Ba₂N (P6₃mc, No. 186)
functional: optB86b-vdW
interlayer slip barrier per unit area: 0.03 meV/Å²
energy barrier for interlayer sliding at the more resistant gap if two exist: 0.03 meV/Å²

Be5TiN4 (P63/mmc)
functional: r2SCAN
shear elastic modulus: 204 GPa
Young's modulus (Y): 472 GPa

Hf4TiN5 (R-3m)
functional: r2SCAN
ρ_calc: 12.33 g/cm^3
decomposition energy ΔEd (compound minus competing phases): 44 meV per atom
atomization energy per atom: 7.29 eV atom⁻¹
electronic DOS g(EF): 0.33 per eV per atom

CuHg₂GaS₄ (I4̄, No. 82)
functional: HSE06
calculated electronic band gap: 0.98 eV

Hf₄Al₃Ge₅ (Pmm2, No. 25)
functional: r2SCAN
formation energy from the elements: -0.50 eV atom⁻¹

MgW₂N₄ (Pnnm, No. 58), (310) slab
functional: r2SCAN
work function Φ: 5.37 eV

RbLiBa₂Th₄CO₃F₁₂ (Cmmm, No. 65), (001) slab
functional: r2SCAN+rVV10
IE (semilocal DFT): 1.01 eV
χ (semilocal DFT): -2.17 eV

Lu₃AsSe₃ (I4₁32, No. 214)
functional: r2SCAN
formation energy from the elements: -1.98 eV atom⁻¹

Rb6Fe6SnSi17O48 (P1)
functional: r2SCAN+U
ρ_calc: 3.10 g/cm^3
decomposition energy ΔEd (compound minus competing phases): 27 meV per atom

Y₄ScN₅ (C2/m, No. 12)
functional: r2SCAN+rVV10
shear elastic modulus: 134 GPa
Young's modulus (Y): 321 GPa

Ag₄AuGa₃(SO₄)₈ (C2/m, No. 12)
functional: r2SCAN
magnetic moment per atom: 0.00 μB per atom

Zn₄SnP₂S₃ (I4̄m2, No. 119)
functional: HSEsol
calculated Eg (direct): 2.16 eV
bandgap calculated with spin–orbit coupling (SOC): 2.14 eV
ρ_calc: 4.36 g/cm^3

As₃S₄Cl (Pmn2₁, No. 31)
functional: r2SCAN
magnetic moment per atom: 0.00 μB per atom

CaNiGe₃ (I4mm, No. 107)
functional: r2SCAN
ρ_calc: 5.83 g/cm^3
decomposition energy ΔEd (compound minus competing phases): 15 meV per atom
atomization energy per atom: 4.12 eV atom⁻¹
electronic DOS g(EF): 0.31 per eV per atom

Al7O10 (C2/m)
functional: r2SCAN
average volume per atom: 10.3 Å³/atom

Hf₂Zr₃Ru₄Pt₂ (I4/mmm, No. 139)
functional: r2SCAN
formation energy from the elements: -0.85 eV atom⁻¹

Ta4WGeB2 (I4/mcm)
functional: r2SCAN
shear elastic modulus: 179 GPa
Young's modulus (Y): 438 GPa

Ba₂TbGaSe₅ (Cmc2₁, No. 36)
functional: HSE06
ρ_calc: 5.56 g/cm^3
decomposition energy ΔEd (compound minus competing phases): 9 meV per atom

Sr₅V₃O₁₃ (P6₃/m, No. 176)
functional: r2SCANh
maximum local magnetic moment: 0.90 Bohr magnetons
magnetization: 0.00 T
ferromagnetic stabilization energy relative to the lowest competing magnetic order: -6 meV per magnetic atom

BeSe (P4₂/mnm, No. 136)
functional: HSE06
calculated electronic band gap: 3.72 eV
experiment: BeSe (F-43m): band gap = 4.0 eV

Na₇Mg₈Au₇HfSn₃Sb₂O₂₈ (P1, No. 1)
functional: r2SCAN
ρ_calc: 7.16 g/cm^3
atomization energy per atom: 4.54 eV atom⁻¹

YSbO3 (P21/c)
functional: r2SCAN
average volume per atom: 16.8 Å³/atom

Mg₄B₆O₁₃ (I4̄3m, No. 217)
functional: HSE06
average volume per atom: 9.1 Å³/atom

Y4ScN4F2 (P-3m1)
functional: r2SCAN+rVV10
average volume per atom: 13.7 Å³/atom

Ca16Hf15TeO48 (P1)
functional: HSE06
bandgap calculated with spin–orbit coupling (SOC): 4.11 eV

V₈S₇ (Pm, No. 6)
functional: r2SCAN
average volume per atom: 16.1 Å³/atom

MnFeRh2 (Fm-3m), (331) surface
functional: r2SCAN
work function Φ: 4.25 eV

Hf₅TiC₆ (C2/m, No. 12), (131) slab
functional: r2SCAN
E_surf: 1.83 J m⁻²

Y₆GeV₅O₂₄ (I4̄m2, No. 119)
functional: r2SCAN+U
ρ_calc: 4.30 g/cm^3
decomposition energy ΔEd (compound minus competing phases): 41 meV per atom

PbAu7TcSb7F48 (P1)
functional: HSE06
calculated electronic band gap: 2.71 eV

CuSc₃O₆ (P1̄, No. 2)
functional: r2SCAN
average volume per atom: 11.4 Å³/atom

cubic Y₂O₃ (Ia3̄, No. 206)
functional: r2SCAN+rVV10
magnetic moment per atom: 0.00 μB per atom